Computed values

Within transition-state theory on HSE06-D3(BJ)//r2SCAN+rVV10 with a ωB97M-V cluster correction, the reaction Si-H* + AlMe3 → Si-AlMe2* + CH4 (ligand exchange on a hydrogen-ended surface) on Si(111) with each surface Si atom capped by one hydrogen atom (simulation box cross-sectional area: 1.15 nm2) (remark: not checked against measurements) is found to have a log10 of the reaction rate per free site (s⁻¹) from the gas phase at 1 Torr and 100 °C of -12.1, a log10 of the reaction rate per free site (s⁻¹) from the gas phase at 1 Torr and 200 °C of -9.5, a log10 of the reaction rate per free site (s⁻¹) from the gas phase at 1 Torr and 300 °C of -7.8, a log10 of the reaction rate per free site (s⁻¹) from the gas phase at 1 Torr and 400 °C of -6.6, a log10 k for the surface reaction of the adsorbed reactant (k in s⁻¹, 100 °C) of -6.4 and a log10 k for the surface reaction of the adsorbed reactant (k in s⁻¹, 200 °C) of -2.6. Within transition-state theory on HSE06-D3(BJ)//r2SCAN+rVV10, the etch step (*O)3SiH + HCl(g) → (*O)2SiHCl + *OH (HCl breaking the Si-O back bond) on α-cristobalite SiO2(101) surface with 4.9 single silanols/nm² (simulation box with 1.63 nm² in-plane area) (remark: r2SCAN+rVV10 missed its lab check on barriers) is found to have a log10 of the reaction rate per free site in s⁻¹ from the gas phase at 1 Torr and 25 °C of -16.2, a log10 of the reaction rate per free site in s⁻¹ from the gas phase at 1 Torr and 250 °C of -8.3, a log10 of the reaction rate per free site in s⁻¹ from the gas phase at 1 Torr and 600 °C of -4.0, a log₁₀ of the surface reaction rate constant k (s⁻¹) from the adsorbed state at 25 °C of -14.1, a log₁₀ of the surface reaction rate constant k (s⁻¹) from the adsorbed state at 250 °C of -2.9 and a log₁₀ of the surface reaction rate constant k (s⁻¹) from the adsorbed state at 600 °C of 3.1. Within transition-state theory on r2SCAN+rVV10, the reaction SiH3CH3(g) → SiH2CH3* + H* (dissociative adsorption) at two bonded surface atoms (bare Ge and bare Ge) on otherwise H-covered Si(110) (1.25 nm² cell) (remark: this method missed its lab check on barriers) is found to have a log10 of the reaction rate per free site in s⁻¹ from the gas at 1 Torr and 400 °C of -0.6, a log10 of the reaction rate per free site in s⁻¹ from the gas at 1 Torr and 600 °C of 0.0, a log10 of the reaction rate per free site in s⁻¹ from the gas at 1 Torr and 800 °C of 0.4, a log10 of the reaction rate per free site in s⁻¹ from the gas at 1 Torr and 1000 °C of 0.7, a log10 k (s⁻¹) for barrier crossing from the adsorbed state, 400 °C of 7.0 and a log10 k (s⁻¹) for barrier crossing from the adsorbed state, 600 °C of 8.1.